{"formula": "BeIn2F4", "sg": "Pnma", "xc": "r2SCAN with independent particles and HSE06's gap, at 589 nm", "birefringence at 589 nm, if that lies below the direct gap": 0.229, "refractive index at 589 nm, if that lies below the direct gap": 2.08}
{"formula": "Zn4Ga4Mo3O16", "sg": "P63mc", "xc": "r2SCAN with independent particles and HSE06's gap, at 589 nm", "birefringence at 589 nm, if that lies below the direct gap": 0.327, "refractive index at 589 nm, if that lies below the direct gap": 2.40}
{"formula": "YAgS2", "sg": "Pnma", "xc": "r2SCAN with independent particles and HSE06's gap, at 589 nm", "birefringence at 589 nm, if that lies below the direct gap": 0.095, "refractive index at 589 nm, if that lies below the direct gap": 2.61}
{"formula": "Mg2ZnBN3", "sg": "R3m", "xc": "r2SCAN+rVV10 with independent particles and HSE06's gap, at 589 nm", "birefringence at 589 nm, if that lies below the direct gap": 0.155, "refractive index at 589 nm, if that lies below the direct gap": 2.24}
{"formula": "In2ZrBr3Cl3", "sg": "R3", "xc": "r2SCAN+rVV10 with independent particles and HSE06's gap, at 589 nm", "birefringence at 589 nm, if that lies below the direct gap": 0.091, "refractive index at 589 nm, if that lies below the direct gap": 2.29}
{"formula": "NaCuCO3", "sg": "Ibca", "xc": "r2SCAN+rVV10 with independent particles and HSE06's gap, at 589 nm", "birefringence at 589 nm, if that lies below the direct gap": 0.160, "refractive index at 589 nm, if that lies below the direct gap": 1.97}
{"formula": "BaSrTi2O6", "sg": "Fm-3m", "xc": "r2SCAN with independent particles and HSE06's gap, at 589 nm", "birefringence at 589 nm, if that lies below the direct gap": 0.000, "refractive index at 589 nm, if that lies below the direct gap": 2.37}
{"formula": "Cd2WS4Cl2", "sg": "C222", "xc": "r2SCAN+rVV10 with independent particles and HSE06's gap, at 589 nm", "birefringence at 589 nm, if that lies below the direct gap": 0.190, "refractive index at 589 nm, if that lies below the direct gap": 2.53}